Simulation summary

We ran r²SCAN on an O atom (bonded to 3 Ga; 2.80 Å from the defect) at an O vacancy holding one H (charge +1; as H on metal; the missing O was bonded to 2 In, 1 Ga and 1 Zn; nearest metals Ga at 1.7 Å, In at 2.4 Å, Zn at 2.6 Å, In at 2.8 Å and Zn at 3.2 Å) in amorphous InGaZnO₄ (remark: such values missed their lab check; a learned potential made the glass) and found that its oxygen-17 quadrupolar coupling C_Q is 5.19 MHz and its asymmetry ηQ of the quadrupole coupling tensor is 0.31.

We ran HSE06 on r2SCAN geometries on an O atom (bonded to 1 In, 1 Ga and 2 Zn at 1.89 to 2.48 Å) in amorphous In-Ga-Zn oxide (In:Ga:Zn = 1:3:6) (defect-free, quenched sample 4) (remark: such values missed their lab check; a learned potential made the glass; the sign means little, as η is near 1) and found that its oxygen-17 quadrupolar coupling C_Q is -4.40 MHz.

When an O atom (bonded to 1 In and 2 Zn; 3.00 Å from the defect) at interstitial H (charge -1; as a hydroxyl; nearest metals Zn at 2.4 Å, Zn at 2.4 Å, Zn at 2.6 Å, In at 2.9 Å and In at 3.0 Å) in a-InGaZnO (In:Ga:Zn = 2:1:2) is calculated with HSE06 on r2SCAN geometries (remark: such values missed their lab check; a learned potential made the glass; it may ionize in a larger cell; metals trap two of the electrons, and in HSE06 such forms are almost never as stable as charge +1; includes a lasting rearrangement of the glass), the oxygen-17 quadrupolar coupling C_Q is 5.14 MHz.

When an O atom (bonded to 2 In and 2 Zn at 1.96 to 2.15 Å) in a-InZnO (In:Zn = 1:3) (melt-quench model no. 3, without defects) is calculated with r2SCAN with semicore states (remark: such values missed their lab check; a learned potential made the glass), the oxygen-17 quadrupolar coupling C_Q is 2.11 MHz.

We ran r2SCAN with semicore states on an O atom (bonded to 2 In and 1 Ga at 1.87 to 2.16 Å) in a-InGaZnO (In:Ga:Zn = 2:2:1) (melt-quench model no. 5, without defects) (remark: such values missed their lab check; a learned potential made the glass) and found that its oxygen-17 quadrupolar coupling C_Q is 4.72 MHz.

When an O atom (bonded to 3 In; 3.26 Å from the defect) at an O vacancy holding one H (charge +1; as H on metal; the missing O was bonded to 2 In, 1 Ga and 1 Zn; nearest metals In at 2.0 Å, In at 2.2 Å, Zn at 2.5 Å, Ga at 2.8 Å and Zn at 3.6 Å) in a-InGaZnO (In:Ga:Zn = 5:1:3) is calculated with LAK on r2SCAN geometries (remark: such values missed their lab check; a learned potential made the glass; the structure isn't a minimum in HSE06), the oxygen-17 quadrupolar coupling C_Q is 5.41 MHz.

When an O atom (bonded to 2 In and 2 Ga; 3.73 Å from the defect) at an O vacancy (charge +2; the missing O was bonded to 1 In and 2 Ga; nearest metals Ga at 2.1 Å, In at 2.3 Å, Ga at 2.8 Å, In at 3.4 Å and Ga at 3.4 Å) in a-InGaO (In:Ga = 3:1) is calculated with HSE06 on r2SCAN geometries (remark: such values missed their lab check; a learned potential made the glass; includes a lasting rearrangement of the glass; the sign means little, as η is near 1), the oxygen-17 quadrupolar coupling C_Q is 2.23 MHz.

We ran r²SCAN on an O atom (bonded to 3 In and 1 Ga; 2.70 Å from the defect) at an O vacancy (charge +2; the missing O was bonded to 3 In and 1 Ga; nearest metals In at 2.2 Å, In at 2.4 Å, Ga at 2.6 Å, In at 2.8 Å and In at 3.8 Å) in amorphous In-Ga-Zn oxide (In:Ga:Zn = 4:1:1) (remark: such values missed their lab check; a learned potential made the glass) and found that its oxygen-17 quadrupolar coupling C_Q is 3.76 MHz and its asymmetry ηQ of the quadrupole coupling tensor is 0.67.

We ran r²SCAN on an O atom (bonded to 2 Ga and 1 Zn at 1.84 to 2.07 Å) in a-GaZnO (Ga:Zn = 5:1) (melt-quench model no. 2, without defects) (remark: such values missed their lab check; a learned potential made the glass) and found that its oxygen-17 quadrupolar coupling C_Q is 5.29 MHz and its asymmetry ηQ of the quadrupole coupling tensor is 0.07.

We ran LAK on r2SCAN geometries on an O atom (bonded to 1 In and 2 Zn; 3.31 Å from the defect) at an O vacancy (charge +2; the missing O was bonded to 1 In and 3 Zn; nearest metals Zn at 2.0 Å, Zn at 2.2 Å, Zn at 2.5 Å, In at 2.6 Å and Zn at 3.4 Å) in a-InZnO (In:Zn = 1:1) (remark: such values missed their lab check; a learned potential made the glass) and found that its oxygen-17 quadrupolar coupling C_Q is 4.73 MHz.

When an O atom (bonded to 1 In and 2 Zn at 1.88 to 2.08 Å) in a-InGaZnO (In:Ga:Zn = 1:1:2) (melt-quench model no. 3, without defects) is calculated with LAK on r2SCAN geometries (remark: such values missed their lab check; a learned potential made the glass), the oxygen-17 quadrupolar coupling C_Q is 4.11 MHz.

When an O atom (neighbours Ga at 1.84 Å (which has 5 O), Zn at 1.97 Å (5 O), In at 2.17 Å (6 O), In at 2.20 Å (4 O); 3.68 Å from the defect) at an O vacancy holding one H (charge -1; as H on metal; the missing O was bonded to 3 In; nearest metals In at 1.8 Å, In at 1.9 Å, In at 2.1 Å, Ga at 3.5 Å and In at 3.7 Å) in a-InGaZnO (In:Ga:Zn = 3:1:1) is calculated with HSE06 on r2SCAN geometries (remark: such values missed their lab check; a learned potential made the glass; it may ionize in a larger cell; metals trap two of the electrons, and in HSE06 such forms are almost never as stable as charge +1), the oxygen-17 quadrupolar coupling C_Q is -2.04 MHz and the asymmetry ηQ of the quadrupole coupling tensor is 0.52.